Simulation summary

Bi solute at the bcc Mo Σ5 (001) twist grain boundary, substituting for Mo 0.4 Å from the boundary plane, one solute atom per 0.99 nm² by r2SCAN (remark: this method missed its lab check) → E_seg vs. substitutional solute in bulk Mo (E_seg < 0: segregation favored) -1.14 eV
In at the Mo(110)/TiN(001) coincidence interface, substituting for Mo 1.0 Å from the interface plane, one solute atom per 0.84 nm², matched at 12:10 surface cells, rotated by 26.2°, TiN strained by -1.9% and -4.1% by r2SCAN (remark: not checked against measurements; an idealized interface, with no sites tried inside the TiN) → E_seg vs. substitutional solute in bulk Mo (E_seg < 0: segregation favored) -0.33 eV